Crystal	Space group	System	Theory	Remark	Fermi-contact hyperfine coupling a for silicon-29 [MHz]	Silicon-29 dipolar hyperfine coupling constant (A∥ − A_iso)/2 [MHz]
4H-SiC	-	substitutional beryllium impurity at the carbon site (BeC), 4H polytype, charge +3, spin 1/2, on the quasi-cubic site of C, about C1 symmetry, nucleus: Si with 3 C at 1.82 to 1.89 Å and 1 Be at 2.24 Å, 3.4 Å from the atom with the most spin	HSE	the isotropic part lacks core polarization	-105	-25.5
beta-Si₃N₄	No. 176	substitutional selenium impurity at the nitrogen site (SeN), charge +2, spin 1/2, on the N site with 3 Si at a mean 1.73 Å, about C3h symmetry, nucleus: Si with 4 N at 1.72 to 1.78 Å, 3.39 Å from the atom with the most spin, mean of 6 alike	PBEsol on HSE06 geometries	the isotropic part lacks core polarization	5.35	-0.46
Si	-	chromium at an interstitial site next to zinc on a lattice site (Crᵢ–Zn(Si)), charge 0, spin 2, about Cs symmetry, nucleus: Si with 3 Si at 2.34 to 2.36 Å, 1 Zn at 2.53 Å and 1 Cr at 2.61 Å, 2.61 Å from the atom with the most spin, mean of 2 alike	PBEsol on HSE06 geometries	the isotropic part lacks core polarization	12.4	2.08
alpha-quartz SiO₂	No. 154	substitutional zirconium impurity at the silicon site next to a substitutional fluorine impurity at the oxygen site (ZrSi–FO), charge 0, spin 1/2, about C1 symmetry, nucleus: Si with 4 O at 1.61 to 1.62 Å, 4.83 Å from the atom with the most spin	DD-PBE0 on HSE06 geometries	this charge is never the stable one; the isotropic part lacks core polarization	-33.1	-1.86
hafnon (HfSiO₄)	-	substitutional phosphorus impurity at the silicon site next to a substitutional phosphorus impurity at the silicon site (PSi–PSi), charge -1, spin 1/2, about C1 symmetry, nucleus: Si with 4 O at 1.61 to 1.63 Å, 5.48 Å from the atom with the most spin	DD-PBE0 on HSE06 geometries	this charge is never the stable one; the isotropic part lacks core polarization	-2.16	-0.22
zinc-blende Si₀.₅Ge₀.₅	-	substitutional palladium impurity at the silicon site (PdSi), an ordered alloy, charge -1, spin 1/2, about C1 symmetry, nucleus: Si with 4 Ge at 2.40 to 2.41 Å, 3.99 Å from the atom with the most spin, mean of 2 alike	PBEsol on HSE06 geometries	not the lowest state that a search found; the ground state is unsure; sensitive to the k-mesh; rough, as it's sensitive to the k-mesh; the isotropic part lacks core polarization	-9.28	-1.48
Si2N2O	Cmc21	C on N's site next to N on O's site, charge -1, spin 1/2, about C1 symmetry, nucleus: Si with 1 O at 1.63 Å, 2 N at 1.72 to 1.74 Å and 1 C at 1.79 Å, 1.79 Å from the atom with the most spin	r2SCAN on HSE06 geometries	the isotropic part lacks core polarization	37.5	-1.61